We ran PBEsol on Zr12Co4C11N (space group Pmmm) and found that its density is 6.90 g/cm³, its energy above competing phases is 65 meV/atom and its states at Fermi level is 0.32 per eV per atom.
When HfMnNiZn2Ge4 (space group Pmm2) is calculated with r2SCAN, the density is 7.54 g/cm³, the energy above competing phases is 184 meV/atom, the cohesive energy is 3.76 eV/atom and the states at Fermi level is 0.25 per eV per atom.
We ran r2SCAN on YFeInGaN4 (space group Pmn2_1) and found that its density is 6.08 g/cm³, its energy above competing phases is 87 meV/atom and its cohesive energy is 4.78 eV/atom.
When Bi2GaSnTe6 (space group P3m1) is calculated with r²SCAN+rVV10, the density is 6.79 g/cm³, the energy above competing phases is 48 meV/atom, the cohesive energy is 2.91 eV/atom and the states at Fermi level is 0.28 per eV per atom.
When SrTi3Au5 (space group P2_1/m) is calculated with r2SCAN, the density is 11.40 g/cm³, the energy above competing phases is 38 meV/atom, the cohesive energy is 4.21 eV/atom and the states at Fermi level is 0.56 per eV per atom.
When YB3O6 (space group I-42d) is calculated with r²SCAN+rVV10, the density is 3.80 g/cm³, the energy above competing phases is 30 meV/atom and the cohesive energy is 7.02 eV/atom.
We ran r2SCAN on Fe2MnAl (space group I4/mmm) and found that its density is 6.36 g/cm³, its energy above competing phases is 86 meV/atom, its cohesive energy is 4.14 eV/atom and its states at Fermi level is 0.73 per eV per atom.
We ran r2SCAN on Fe2Rh (space group P-3m1) and found that its density is 9.16 g/cm³, its energy above competing phases is 100 meV/atom, its cohesive energy is 5.02 eV/atom and its states at Fermi level is 0.54 per eV per atom.